First-principles data

rubidium silver sulfide (RbAgS) (P-6m2) was studied in r2SCANh, where its calculated VBM–CBM gap equals 1.2 eV. Within DFT-PBEsol, intermetallic HfRuRhGa (F-43m) (+4.5% (001) biaxial strain) is found to have a calculated VBM–CBM gap of 0.0 eV.